Computed values

F as an interstitial at the interface of Si0.5Ge0.5 on Si(111), 1.95×10¹⁴ per cm²; r2SCAN meta-GGA (remark: the alloy is an ordered stand-in); segregation energy (from the interior of Si) -0.02 eV; segregation energy (from the interior of Si0.5Ge0.5) -0.01 eV; partition energy (inside Si0.5Ge0.5 less inside Si) -0.02 eV
zirconium monotelluride (10-10) grown on V2MoO8(010); r2SCAN+rVV10 (remark: this method failed a lab check: work of separation); work of separation 0.48 J/m²
PdSn3 on AlGaSb2(001); r2SCAN with HSE06 band edges (remark: this method failed its lab check); electron barrier 0.47 eV; hole barrier 0.38 eV
nickel(111) on a dimolybdenum nitride (001) (anti-anatase type) substrate; r2SCAN+rVV10; spacing 2.10 Å